Calculated properties

formula, theory, remark, V_Ru formation energy [eV], SIA formation energy of Ru [eV]
GB self-diffusion in hcp Ru (along the (20-21)[1-210] symmetric tilt GB), DFT (PBEsol), the same calculation in r2SCAN missed its lab check, 2.01, 5.04